Si_C near the interface of SiO2 with the polar (0001) and (000-1) faces of 4H-SiC, 3.8 Å from the SiO2/4H-SiC(0001) interface (Si face, interface 1), on the SiC side, site bonded to 4 Si / TASK (remark: one site in one model; shallow levels aren't counted) / favoured charge state with the Fermi energy at the 4H-SiC VBM: 1 e / equilibrium charge state at E_F = E_C in 4H-SiC: 0.00 e